compound; symmetry; case; theory; remark; result
attack of HF2⁻, accompanied by NH4⁺, that cleaves the In–O bond of In(OH)2(H2O)-OIn(OH)2(H2O) (a molecular model of In2O3) in water; -; 3 more waters included explicitly, 1 mol dm⁻³ etchant with its components already associated, metal first takes up the new ligand; ωB97M-V/C-PCM//B3LYP-D4; "this method missed its lab check; the metal has fewer neighbors than in many solids, so may react far more easily than its film; the metal may hold too few waters; ωB97M-V's barriers on metals are below measured ones; forms with a further bridge, which can be much lower, were left out"; "effective activation Gibbs energy at 25 °C (maximum rise above the lowest preceding minimum, reactants and off-path minima included) 64.7 kJ/mol; log10 of the pseudo-first-order Eyring rate constant per bond in s⁻¹ at 25 °C and 1 mol/L preassociated etchant 1.5"
isolated Sr atom on free-standing monolayer 1H-MoS2 with one ring bounded by three vacant S columns; -; -; r2SCAN+rVV10; not checked against measurements; penetration barrier through the sheet from the landing site 4.69 eV
amorphous InGaZnO_x (In/Ga/Zn molar ratio 2/3/1); -; O atom (bonded to 1 In and 2 Ga at 1.84 to 2.16 Å), quenched structure 6, no defects; r2SCAN with semicore states; "such values missed their lab check; a learned potential made the glass"; ¹⁷O quadrupolar coupling constant C_Q 5.17 MHz
tetragonal (P42/nmc) ZrO2 co-doped with 6.25 at.% Sr and 6.25 at.% W (cation basis); -; unstressed, disorder represented by a single Zr28Sr2W2O64 quasirandom cell; r2SCAN+rVV10; -; "average QTAIM atomic charge of Sr 1.60 e; average QTAIM atomic charge of Zr 2.69 e; average QTAIM atomic charge of W 3.11 e; average QTAIM atomic charge of O -1.33 e"
the gas-phase ligand exchange HfHCl3 + BH3 → HfH2Cl2 + BH2Cl; -; -; r2SCAN-D4//ωB97X-D3(BJ); not checked against measurements; reaction enthalpy ΔHr (298 K) 114.2 kJ/mol
TiN (100) surface, no adsorbates; -; "etch step *Ti + *NH2 + HBr(g) → *Ti-Br + NH3(g) (HBr turning NH2 into NH3; once the site has reacted with 2 HBr), simulation cell with a 1.16 nm² cross-section parallel to the surface"; r2SCAN+rVV10; "not checked against measurements; a barrierless path may exist; a higher saddle may lie on the way"; overall activation barrier including product desorption (maximum energy increase from any state to a subsequent one) 1.07 eV
wurtzite AlN; P63mc; Be on Al's site next to O on N's site, charge 0, Cs symmetry, atom: the defect's O, with 3 Al as neighbours; DFT (r2SCAN); -; "Einstein frequency along the stiffest axis (all other atoms fixed) 581 1/cm; Einstein wavenumber along the intermediate principal axis (all other atoms fixed) 560 1/cm; ν̃_E (softest axis, all other atoms fixed) 366 1/cm"
an O vacancy near the interface of HfO2/SiO2 on Si(001) (model 2); -; 3.7 Å into the amorphous HfO2 from interface 3, the second interface of SiO2 with HfO2, at a site bonded to 3 Hf; HISS; "one site in one model; a metastable level in HSE06; the same calculation in HSE06 missed its lab check"; (+1/0) charge transition level above the Si VBM 1.36 eV
SiC; P6_3mc; 6H structure, tensile strain applied along [10-10], other strain components free to relax; DFT (r2SCAN); -; "lateral strain ε_lat normal to the plane containing the load axis and [-12-10] at 15% longitudinal tensile strain -1.1 %; lateral strain ε_lat normal to the plane containing the load axis and [-12-10] at 17.5% longitudinal tensile strain -1.1 %; lateral strain ε_lat normal to the plane containing the load axis and [-12-10] at 18.8% longitudinal tensile strain -1.1 %; lateral strain ε_lat normal to the plane containing the load axis and [-12-10] at 20% longitudinal tensile strain -1.1 %"
the reaction AlH(CH3)2* → Al(CH3)2* + H* on Al-terminated RuAl(100) precovered with 1.9 chd per nm²; -; 1.61 nm² cell, chd: 1,3-cyclohexadiene; harmonic transition-state theory on r2SCAN+rVV10//rev-vdW-DF2; "the same calculation in rev-vdW-DF2 missed its lab check on clean surfaces' barriers; the program warned about an electronic state"; "lg(k_fwd/s⁻¹) at 200 °C 1.0; lg(k_fwd/s⁻¹) at 300 °C 3.3; lg(k_fwd/s⁻¹) at 400 °C 4.8; log10(k_rev/s⁻¹) at 300 °C, per site at unit coverages 7.4; log10(sr) at 300 °C, with sr the reactive sticking coefficient without blocking by the layer 0.0"
SiH3N(CH3)2* → N(CH3)2* + SiH3* on CoSi2(111) with Si termination and a CH2CHCH2 precoverage of 6.3 per nm²; -; 1.12 nm² of surface per periodic cell; rev-vdW-DF2; "this method missed its lab check on clean surfaces' barriers; the surface itself rearranges; the barrier may be too high, as the path starts above the reactants' lowest state; the layer rearranges into a higher form than its reference, and a lower one may exist; the search may have missed a lower arrangement of the layer; the barrier may be too low, as DFT didn't follow the whole path; a lower path may have been missed"; ETS − EIS, with the adsorbed reactant as initial state 7.03 eV
Al3Hf; I4/mmm; free-standing 0.45 nm thick (101) film, D022 structure, 5 atomic layers, both faces Al-terminated and cut 0.90 Å above the next Al layer, 300 K, current along [010]; PBEsol on rescaled r2SCAN geometries; not checked against measurements; "Sharvin conductance per unit width 4.71 G₀/nm; area-specific ballistic conductance G_bal/A 0.816 ×10¹⁵ S/m²; ballistic conductance per unit area relative to bulk 1.57; conductivity relative to bulk at the same constant relaxation time 1.42"
bilayer of CdI2-type ZnBr2 on ZrSe2 with parallel layers in AbC/BcA stacking; -; stacking sequence read from the bottom up, capital letters denote anions, lattice-matched by strain; optB86b-vdW; not checked against measurements; "E_VBM − E_vac (top side) -5.606 eV; E_CBM w.r.t. the vacuum above the top surface -5.252 eV"
MgO(100) surface without adsorbates; -; one impact of a neutral 50 eV Ar atom, incident along the normal, aimed at a point 0.1 Å from the middle of the widest gap between the top atoms, on a line that passes 1.40 Å from O at the top and 1.45 Å from Mg at the top, slab at 0 K, depths below the host's highest atom, negative above it; r2SCAN molecular dynamics; one trajectory, not a mean; "distance from the projectile to the nearest atom at 0.8 fs 4.02 Å; distance from the projectile to the nearest atom at 5 fs 3.42 Å; distance from the projectile to the nearest atom at 9.2 fs 2.84 Å; distance from the projectile to the nearest atom at 13.4 fs 2.31 Å; distance from the projectile to the nearest atom at 17.8 fs 1.88 Å; distance from the projectile to the nearest atom at 21.8 fs 1.69 Å"
Si dangling bond with three N back-bonds and added SH near the Si3N4 interface on the polar faces of GaN; -; N-face (000-1) GaN/a-Si3N4 interface 2, 1.0 Å into the Si3N4; hybrid DFT (HSE06); "one site in one model; a metastable level; the glass itself may hold the carrier; a lower structure may be missing; the passivant also bonds to other atoms; the passivant doesn't stay bonded at the defect; the defect moves or rebonds away from this site; this method missed its lab check"; defect transition level (+3/+2) above EV of GaN 0.52 eV
one Br atom on free-standing graphene with a divacancy rebuilt as three pentagons and three heptagons; -; -; transition-state theory on HSE06-D3(BJ) on r2SCAN+rVV10 geometries; "not checked against measurements; bonds of the sheet break open; the atom probably desorbs more easily than it passes; rough, by a factor of ten or more; no tunnelling"; "log10 of the rate constant in s⁻¹ for crossing the barrier through the sheet from the landing site at 25 °C -137.4; log10 of the rate constant in s⁻¹ for crossing the barrier through the sheet from the landing site at 400 °C -54.5"
zinc-blende SiGe; F-43m; interstitial vanadium (V, which isn't a vacancy), an ordered alloy, charge 0, spin 1/2, about C3v symmetry, nucleus: Si with 4 Ge at 2.38 to 2.42 Å and 1 V at 2.53 Å, 2.53 Å from the atom with the most spin; PBEsol on HSE06 geometries; the ground state is unsure; ∫(ρ↑ − ρ↓) dV over the atom's Voronoi cell 0.025 electrons
amorphous InGaZnO_x (In/Ga/Zn molar ratio 1/1/2); -; "O atom (bonded to 3 In and 1 Zn; 3.55 Å from the defect) at an O vacancy (charge 0; the missing O was bonded to 1 In, 1 Ga and 2 Zn; nearest metals Zn at 1.8 Å, In at 1.9 Å, Zn at 1.9 Å, Ga at 2.5 Å and Zn at 3.4 Å)"; HSE06 on r2SCAN geometries; "such values missed their lab check; a learned potential made the glass; the sign means little, as η is near 1"; ¹⁷O quadrupolar coupling constant C_Q -1.42 MHz
gas-phase dissociative electron attachment e⁻ + MoMeCl5 → MoMeCl4 + Cl⁻; -; -; CCSD(T)//ωB97X-D3(BJ); "not checked against measurements; some of this molecule's thresholds have a large triples correction"; thermochemical onset at 0 K -2.16 eV
a-In-Ga-O (cation ratio In:Ga = 1:2); -; "O atom (of a hydroxyl; neighbours Ga at 1.97 Å (which has 4 O), In at 2.21 Å (6 O), In at 2.42 Å (6 O); H at 0.995 Å; 1.0 Å from the defect) at interstitial H (charge +1; as a hydroxyl; nearest metals Ga at 2.3 Å, In at 2.6 Å, In at 2.6 Å, Ga at 2.7 Å and Ga at 2.7 Å)"; LAK on r2SCAN geometries; "such values missed their lab check; a learned potential made the glass"; "¹⁷O quadrupolar coupling constant C_Q -4.13 MHz; ηQ 0.49"
TaC; Fm-3m; free-standing (110) nanofilm (thickness 1.11 nm), thickness of 7 atomic planes; DFT (r2SCAN); this method missed its lab check on elements' work functions; workfunction ϕ 4.00 eV
interstitial H near the interface of SiO2 on 4H-SiC(11-20); -; 0.1 Å into the amorphous SiO2 from interface 1, bonded to 1 C at charge +1, bonded to 2 Si at charge -1; hybrid DFT (HSE06); one site in one model; "net spin moment, q = 0 1 μ_B; d_min of the H atom (bond to C, q = 0) 1.091 Å; IAO partial charge on H (charge state 0) 0.22 e; Hirshfeld spin moment of the Si atom carrying the most spin, charge state 0 0.65 μ_B"
second transition state in the aqueous cleavage of the Si-N bond of Si(NH2)F2-N(SiH3)2 (a silicon nitride cluster model) by HF with HCl; -; "3 further explicit waters, etchant at 1 mol/L, its parts already together, associative path; at this point: Si-O forms and H transfer"; ωB97M-V/SMD//B3LYP-D4; -; "bond order (Wiberg) of the Si–N linkage to the departing fragment 0.66; partial charge on the central Si from IAO population analysis 1.90 e; q_IAO(leaving N) -1.33 e; bond order (Wiberg) of the nascent Si–O bond 0.28"
the reaction MoO(OH)Cl2* → MoO2Cl2* + H* on Si-terminated Mo5Si3(110); -; -; harmonic transition-state theory on RPBE//rev-vdW-DF2; a bond is so stretched that an adsorbate may be little more than its pieces; "lg(k_fwd/s⁻¹) at 200 °C -0.4; lg(k_fwd/s⁻¹) at 300 °C 2.0; lg(k_fwd/s⁻¹) at 400 °C 3.7"
Mo-doped Σ27 (115)[1-10] symmetric tilt grain boundary in fcc Cu; -; segregant areal density 1.0 nm^-2; RPBE; "the same calculation in r2SCAN missed its lab check; may depend on the cell's size"; lowest segregation energy E_seg,min with respect to the most stable solute site in bulk Cu (negative if bound) -0.30 eV
dissociation of adsorbed HCOOH to adsorbed HCOO and H on Ir(111) with 3.1 preadsorbed acetylacetonate ligands per nm²; -; 1.61 nm² cell, acac: acetylacetonate; r2SCAN+rVV10//rev-vdW-DF2; "the same calculation in rev-vdW-DF2 missed its lab check on clean surfaces' barriers; the layer has a lower arrangement that the search missed; counts from the reactant's rearranged layer; the top may be too high, as its layer is in a higher form than the reactant's; the search may have missed a lower arrangement of the layer; it binds differently on the clean surface; the clean surface's cell may differ in width"; change in transition-state energy from the clean surface, with both energies relative to the gas 0.39 eV
barium-doped Hf0.5Zr0.5O2 in the polar Pca2_1 phase, Ba on 6.25% of cation sites with compensating V_O on 3.12% of O sites; -; ε = 0% (biaxial), (001) film, Hf15Zr15Ba2O62 SQS supercell, uniform P reversal, oxygen moving across the cation planes via a Pbcm structure; HSE06 on r2SCAN+rVV10 geometries; -; calculated band-gap energy (at the transition state) 5.10 eV
N diffusion toward the surface at the Si-terminated (021) face of C49-phase TiSi2; -; axes a < c < b, the most weakly bound atom of an adsorbed layer of 4.9 N atoms/nm² (4 per cell), with the others left on the surface, from its most stable site 2.37 to 4.73 Å deep to that up to 2.37 Å deep; BEEF-vdW + harmonic transition-state theory on rescaled rev-vdW-DF2 geometries and vibrations; "not checked against measurements; the real surface would probably be partly covered by its own adatoms; a lower minimum on the inner side makes the barrier from there higher"; "log₁₀(k/s⁻¹) at 200 °C -1.0; log₁₀(k/s⁻¹) at 300 °C 1.5; log₁₀(k/s⁻¹) at 400 °C 3.2"
a bilayer of GaSe-type Ga2SSe (Se-Ga-Ga-S from the bottom) on PtSe2 in AbC AbbA stacking; -; sites lettered from the bottom, anions in capitals, strained to a common lattice; r2SCAN+rVV10; not checked against measurements; "interlayer separation measured between the facing planes of atoms 3.203 Å; electrostatic potential step Δφ across the slab (vacuum above minus below) -37.2 mV; interlayer C-mode frequency (rigid-layer approximation) 13.8 1/cm; interlayer breathing mode of rigid layers 23.3 1/cm; bottom-to-top interlayer electron transfer Δn -5.03 ×10¹² cm⁻²"
(0001) facet of LaF3; -; ligand transfer F* + Al(CH3)2(OCH3) → OCH3* + AlF(CH3)2, which hands OCH3 to a top La atom (originally bonded to 9 F), simulation cell with a 1.33 nm² cross-section parallel to the surface; transition-state theory on rev-vdW-DF2//r2SCAN+rVV10; "r2SCAN+rVV10 missed its lab check on barriers; a higher saddle may lie on the way; a lower path may exist; other bonds change too; the products lie above the transition state"; "log10 of the rate constant (s⁻¹) from the adsorbed state at 150 °C -1.5; log10 of the rate constant (s⁻¹) from the adsorbed state at 250 °C 1.1; log10 of the rate constant (s⁻¹) from the adsorbed state at 350 °C 2.9"
baddeleyite (ZrO2); -; defect pair of a calcium substitutional on zirconium and a silicon substitutional on zirconium, charge -1, spin 1/2, about C1 symmetry, nucleus: Si with 4 O at 1.62 to 1.69 Å, part of the defect, 3.0 Å from the atom with the most spin; hybrid DFT (HSE06); this charge is never the stable one; "∫(ρ↑ − ρ↓) dV over the atom's Voronoi cell -0.004 electrons; s contribution to the site's PAW-sphere spin magnetisation -0.001 electrons; site-projected net spin of p character (PAW sphere) -0.003 electrons; d-orbital spin population in the atom's PAW sphere 0.001 electrons"
a-Ga-Zn-O (cation ratio Ga:Zn = 1:1); -; "O atom (bonded to 4 Zn; 2.98 Å from the defect) at an O vacancy holding one H (charge +1; as H on metal; the missing O was bonded to 1 Ga and 3 Zn; nearest metals Ga at 1.9 Å, Zn at 2.1 Å, Zn at 2.7 Å, Ga at 2.8 Å and Zn at 3.1 Å)"; HSE06 on r2SCAN geometries; "such values missed their lab check; a learned potential made the glass"; ¹⁷O quadrupolar coupling constant C_Q 2.57 MHz